DFT results

Compound, Symmetry, System, Theory, Result
Cd5Cu, "Cmmm, #65", at 8 GPa, MS-B86bl, density of states within about 0.2 eV of the Fermi level 0.318 states/eV per atom
Ta2W3Ru4, P-3m1, -, PBEsol+DMFT, largest lasting moment of a d shell in the paramagnet 0.179 μB; largest instantaneous moment of a d shell 1.518 μB; mass enhancement of the quasiparticles 1.113
Co2Cu5Al, "R-3m, #166", -1.5% uniaxial strain along [0001], DFT-PBEsol, magnetic moment 0.4 μB/atom
ScAl2, "P6/mmm, #191", -, TM, density of states within about 0.2 eV of the Fermi level 0.380 states/eV per atom; mean Fermi velocity 5.530 10⁵ m/s